Calculated properties

formula & space group & case & theory & remark & result \\
\hline
α-quartz SiO2(0001) with 9.7 geminal silanols per nm² & - & ordered monolayer of the aminosilane C10H16F9NSi (O-H* + R-SiMe2(NMe2) → O-SiMe2R* + HNMe2, R = 1H,1H,2H,2H-perfluorohexyl), 2.44 molecules per nm², 2 per cell & BEEF-vdW on rev-vdW-DF2 geometries & this kind of calculation missed its lab check; such changes were mostly too negative & change in work function on coating (the step in the vacuum level, with no band bending) 0.00 eV \\
clean monoclinic HfO2(001) surface & - & reacted trisilylamine (split into H8NSi3 (on Hf and O) and H (on Hf)), adsorbed at an areal density of 0.95/nm² & r2SCAN on r2SCAN+rVV10 geometries & the surface is metastable, as it has a lower form; other products may be lower & shift of the vacuum level by the adsorbate (relative to the adsorbate-free surface) -0.21 eV \\
germanium & - & defect pair of substitutional sulfur and substitutional boron, at the measured lattice, charge 0, spin 1/2, about Cs symmetry, nucleus: Ge with 4 Ge at 2.45 Å, 6.12 Å from the atom with the most spin, mean of 2 alike & DFT-HSE06 & the isotropic part lacks core polarization & principal ⁷³Ge hyperfine value (smallest in size) -10.4 MHz; principal ⁷³Ge hyperfine value (middle in size) -10.6 MHz; principal ⁷³Ge hyperfine value (largest in size) -13.7 MHz \\
gallium mononitride & - & osmium replacing gallium, charge +3, spin 1, about C3v symmetry, nucleus: Ga with 4 N at 1.94 to 1.96 Å, 4.55 Å from the atom with the most spin, mean of 3 alike & PBEsol on HSE06 geometries & the sign means little, as η is near 1 & quadrupole coupling eQVzz/h of ⁶⁹Ga -5.81 MHz \\
bare Rh(111) & - & ordered monolayer of the phosphonic acid C11H26NO3P (R-PO(OH)2 → RPO3H* + ½ H2, R = 11-aminoundecyl), 4.02 molecules per nm², 1 per cell & optB88-vdW on rev-vdW-DF2 geometries & not checked against measurements & reaction energy per molecule (from the uncoated surface and the gas, negative if favourable) -2.97 eV \\
step cyclo[CH(SiI3)CHCHCHCH]* → (C5H5)* + SiI3* on Si/Ti-terminated C54-TiSi2(131) (axes a < b < c) & - & - & RPBE//rev-vdW-DF2 & not checked against measurements & reaction energy (each species adsorbed separately) -2.30 eV \\
FeCl2(s) & C2/m & etch reaction FeCl2(s) + 2 pyridine(g) → FeCl2(py)2(g) (py = pyridine) & rev-vdW-DF2//r2SCAN+rVV10 & only r2SCAN+rVV10 has a lab check's verdict & overall reaction energy per atom removed -0.56 eV \\
Ta2O5 (amorphous) & - & reaction Ta-O + CH3OH → Ta-OCH3 + H-O of one molecule with one Ta-O bond, at the transition state for one representative 2.11 Å Ta–O bond, attacked Ta coordinated by 6 O, leaving O by 3 Ta at 104° and 127° to that bond & r2SCAN+rVV10 & a learned potential made the glass; other bonds change too; the attacked bond doesn't fully break & imaginary wavenumber with the rest of the glass held still 999 cm-1; distance from the attacked Ta to the leaving O 2.17 Å; distance from the attacked Ta to the molecule's O 2.26 Å; distance from the molecule's O to the transferred H 1.21 Å; distance from the leaving O to the transferred H 1.26 Å \\
gaseous Sb(CF3) & - & name: (trifluoromethyl)antimony & binary-encounter-Bethe (BEB) theory on G0W0 levels//ωB97X-D3(BJ) & not checked against measurements & electron-impact ionization rate coefficient (Maxwellian electrons, kT = 2 eV) 3.3e-16 m³/s; electron-impact ionization rate coefficient (Maxwellian electrons, kT = 3 eV) 2.2e-15 m³/s; electron-impact ionization rate coefficient (Maxwellian electrons, kT = 5 eV) 1.3e-14 m³/s; electron-impact ionization rate coefficient (Maxwellian electrons, kT = 10 eV) 6.2e-14 m³/s \\
the reaction WOF4* → WOF3* + F* on Si-terminated tetragonal WSi2(112) precovered with 7.2 H per nm² & - & 1.24 nm² cell & rev-vdW-DF2 & this method missed its lab check on clean surfaces' barriers; the barrier may be too high, as the path starts above the reactants' lowest state; the layer rearranges into a higher form than its reference, and a lower one may exist; it binds differently on the clean surface; the clean surface's value is doubtful & energy of the transition state less that on the clean surface, both relative to the gas 0.70 eV \\
nickel disilicide & Fm-3m, No. 225 & ruthenium diffusion by exchange with a vacancy, on the Ni sublattice, in a pair with one Ni vacancy & optB86b-vdW on r2SCAN geometries & not checked against measurements; an upper bound; activation energies built on it missed their lab check & migration barrier (in all three dimensions) 3.70 eV; top of the highest hop in which the guest moves (above the lowest guest-vacancy pair) 3.70 eV \\
hydroxylated (1-102) face of α-Al2O3 with 4.1 singly coordinated and 4.1 multiply coordinated OH groups per nm² & - & band of the O-H stretch of OH bonded to Al (one mode per cell) at the reacting site before the step O-H* + SiMe3(NMe2) → O-SiMe3* + HNMe2, supercell cross-section 1.2 nm² & r2SCAN+rVV10 & such values missed their lab check in r2SCAN+rVV10 & harmonic wavenumber 3855 cm-1; anharmonic wavenumber (Morse estimate) 3669 cm-1; harmonic wavenumber with D in place of H 2807 cm-1 \\
amorphous HfF4 & - & ligand transfer F* + In(CH3)3 → CH3* + InF(CH3)2, which hands CH3 to a top Hf atom (originally bonded to 6 F), 1.39 nm² cell & rev-vdW-DF2//r2SCAN+rVV10 & r2SCAN+rVV10 missed its lab check on barriers; no saddle was found; one site of one small amorphous model; the barrier from the intact adsorbed state is unknown & overall barrier (largest rise from any state to a later one, desorption included) 2.01 eV \\
near-interface oxygen interstitial in a-Al2O3/ML-MoS2 & - & 2.1 Å into the amorphous Al2O3 from interface 1, bonded to 1 Al + 1 O at charge +2, bonded to 2 Al + 1 H at charge -2, Fermi level at the VBM of monolayer MoS2, against O2 molecules & r2SCAN+rVV10 & one site in one model; its depth differs with its charge; not checked against measurements & formation energy (charge +1) 1.51 eV \\
tantalum trialuminide & I4/mmm, No. 139 & D0₂₂, shear on (001) along [010] at 4 GPa confining pressure, other stresses relaxed, stress and strain zeroed at the hydrostatic state & DFT-r2SCAN & - & true shear stress (at 1.4% shear strain) 1.79 GPa; true shear stress (at 3.5% shear strain) 4.43 GPa; true shear stress (at 7% shear strain) 8.64 GPa; true shear stress (at 10.5% shear strain) 12.4 GPa; true shear stress (at 14% shear strain) 15.7 GPa; true shear stress (at 17.5% shear strain) 18.2 GPa \\
amorphous MgAl2O4 & - & reaction Al-O + HF → Al-F + H-O of one molecule with one Al-O bond, at one 1.75 Å bond picked for a low product, with the attacked Al bonded to 4 O, and the leaving O to 2 Al and 1 Mg at angles of 96° and 132° to the bond & PBE0-D3(BJ) on r2SCAN+rVV10 geometries & a learned potential made the glass & calculated gap of the cell at Γ (before the molecule comes) 6.06 eV \\
cubic diamond (carbon) & - & magnesium-vacancy complex, charge -2, spin 1, about D3d symmetry, nucleus: C with 3 C at 1.50 Å and 1 Mg at 2.07 Å, with the most spin, mean of 6 alike & r2SCAN on HSE06 geometries & in a test radical the isotropic part was over 25% off the all-electron value & isotropic ¹³C hyperfine coupling a 47.4 MHz; axial ¹³C hyperfine coupling b (A∥ = a + 2b) 14.3 MHz \\
N2H4(ads) on clean Ti(0001) & - & non-dissociative adsorption, θ = 0.84 nm⁻² & r2SCAN+rVV10 & the slab's magnetism is unchecked; the slab's magnetism is probably much exaggerated; at best metastable, as a reacted form is lower in r2SCAN+rVV10 & deformation energy of the surface 0.23 eV; deformation energy of the adsorbate 0.15 eV; interaction energy of the deformed adsorbate and surface -1.79 eV; nonlocal dispersion term of the adsorption energy -0.23 eV; zero-point energy change on adsorption 0.05 eV; highest harmonic wavenumber of the adsorbate 3442 cm-1 \\
rutile titanium(IV) oxide & P4_2/mnm, No. 136 & palladium replacing titanium, spin-polarized, total moment 0 μB at charge state 0 and 1 μB at charge state -1 & DFT-r2SCAN & depends on the cell's size & mass-weighted displacement ΔQ between the charge states (0/-1) 1.68 amu^½ Å; largest displacement of an atom between the charge states (0/-1) 0.11 Å \\
β-Ga2O3 & C2/m & C on O's site next to Ti on Ga's site, charge 0, spin 1/2, on the Ga site with 6 O at a mean 2.00 Å and the O site with 3 Ga at a mean 1.87 Å, about Cs symmetry, nucleus: Ti with 1 C at 1.91 Å and 5 O at 1.92 to 2.15 Å, part of the defect, 1.91 Å from the atom with the most spin & r2SCAN on HSE06 geometries & transition-metal guests' couplings missed their lab check; this charge is never the stable one; much of the isotropic part may be the PAW potential's error; the orbital term is left out, and may be large; in a test radical the isotropic part was over 25% off the all-electron value & isotropic ⁴⁷Ti hyperfine coupling a 1.86 MHz \\
Co(0001) (clean surface) & - & surface Co atom (bonded to 9 Co, and to N of the adsorbate; 0.2 Å above the adsorbate-free surface's top heavy atom) beside intact adsorbed 1,2,4-triazole, adsorbed at an areal density of 1.19/nm² & r2SCAN ΔSCF on r2SCAN+rVV10 geometries & its lab check passed, but had no case like this; about the mean of a spin-split line & core-level Co 2p3/2 binding-energy shift (relative to the substrate's own line) -0.05 eV; initial-state part of the Co 2p3/2 shift (relative to the substrate's own line) -0.17 eV; final-state (screening) part of the Co 2p3/2 shift (relative to the substrate's own line) 0.12 eV \\
elemental ruthenium & P6_3/mmc, No. 194 & ordered alloy with Li substituting for 1 of 16 Ru atoms, cell formula Ru15Li, SG P-6m2, charge 0, tensile axis [0001], other σ_ij = 0 & DFT-r2SCAN & run without spin, though a magnetic state lies lower at the highest stress & transverse strain (along [2-1-10], at 15% tensile strain) -2.8 %; transverse strain (along [2-1-10], at 17.5% tensile strain) -3.1 %; transverse strain (along [2-1-10], at 20% tensile strain) -3.6 % \\
amorphous In-Ga-Zn oxide (In:Ga:Zn = 3:2:1) & - & O atom (bonded to 2 In and 1 Ga; 3.95 Å from the defect) at an O vacancy holding two H (charge +2; as one H on metal and a hydroxyl; the missing O was bonded to 2 In and 2 Ga; nearest metals Ga at 1.7 Å, In at 2.3 Å, In at 2.4 Å, Ga at 2.6 Å and In at 3.5 Å) & LAK on r2SCAN geometries & such values missed their lab check; a learned potential made the glass; the sign means little, as η is near 1 & quadrupole coupling C_Q of ¹⁷O -5.17 MHz \\
SiC & P63mc & 6H polytype, in tension along [2-1-10], other stresses relaxed & DFT-r2SCAN & - & volume change (at 1% tensile strain) 0.7 %; volume change (at 2.5% tensile strain) 1.8 %; volume change (at 5% tensile strain) 3.5 %; volume change (at 7.5% tensile strain) 5.2 %; volume change (at 10% tensile strain) 6.8 %; volume change (at 12.5% tensile strain) 8.4 % \\
O vacancy near the interface of a nitrogen-treated SiO2 layer on Si(001) & - & 1.1 Å from interface 1 in a-SiO2, coordinated by 2 Si & TASK & one site in one model; the same calculation in HSE06 missed its lab check & effective correlation energy U (charge +1) -2.26 eV \\
CH2CHCH2/Ir(100) & - & - & optB88-vdW//rev-vdW-DF2 & the same calculation in rev-vdW-DF2 missed its lab check & formation energy (against CH4(g) and H2(g)) 1.27 eV \\
transition state of the gas-phase reaction MoCp2 + B(OH)(OSiH3)2 → MoH(OB(OSiH3)2)Cp2 & - & singlet path; second reactant: a molecular model of boron's hydroxyl; surface modeled: silica & ωB97X-D3(BJ) & - & magnitude of the imaginary frequency 1346 cm-1; total Hirshfeld charge on the first reactant's atoms 0.22 e \\
ordered Hf0.5Zr0.5O2 & Pc, No. 7 & defect pair of yttrium replacing hafnium and carbon replacing oxygen, polar orthorhombic phase, Hf and Zr in alternate (001) planes, charge +1, on the O site with 2 Zr at 2.04 to 2.16 Å and 1 Hf at 2.13 Å, atom: Y with 7 O at 2.15 to 3.00 Å, part of the defect & DFT-r2SCAN & - & Bader charge of Y (ground state) 2.23 e \\
otherwise Cl-terminated Si(001)-(2×1) & - & reaction F* + H* → HF(g) (recombinative desorption) at the two atoms of one dimer (Si-F and Si-H), slab area 2.36 nm² per cell & r2SCAN+rVV10 & its k-points omit Γ, so the gap may be too wide & highest occupied level of the slab (before the step, relative to vacuum) -6.35 eV; lowest unoccupied level of the slab (before the step, relative to vacuum) -4.51 eV; highest occupied level of the slab (after the step, with any gaseous product gone, relative to vacuum) -6.06 eV; lowest unoccupied level of the slab (after the step, with any gaseous product gone, relative to vacuum) -4.90 eV \\
oxygen vacancy with incorporated sulfur near the interface between amorphous Al2O3 and the amorphous In3GaZn2O8 beneath it & - & in the amorphous In3GaZn2O8, 0.4 Å away from interface 1 & HISS & one site in one model; a lower structure may be missing; the passivant doesn't stay bonded at the defect; includes a wider rearrangement of the stack; an unsure charge correction; its depth differs with its charge; not checked against measurements & passivation reaction energy (negative if exothermic) exchanging atoms with orthorhombic S8 (Fermi level at mid-gap of amorphous In3GaZn2O8) -2.99 eV; passivation reaction energy (negative if exothermic) from H2S, releasing H2 (Fermi level at mid-gap of amorphous In3GaZn2O8) -2.50 eV \\
the aqueous equilibrium [Bi(H2O)8]³⁺ + C10H12N2O8⁴⁻ ⇌ [Bi(C10H12N2O8)(H2O)2]⁻ + 6 H2O & - & ligand, in any protonation state: ethylenediaminetetraacetate & ωB97M-V/C-PCM//B3LYP-D4 with no outer waters & the same calculation in ωB97M-V/SMD missed its lab check & log10 of the binding constant at 25 °C 80.1 \\
Si2CN4 & Aea2 & interstitial Pt & r2SCAN with HSE06 band edges & a lower state may be missing; spin-orbit coupling matters here, and is left out; less sure for a partly filled d or f shell; a charge may not be stable; an unsure finite-size correction; the carriers may be the host's own; the host's gap may be too narrow & transition level above valence band (-2/-3) 5.67 eV; transition level below conduction band (-2/-3) 0.10 eV \\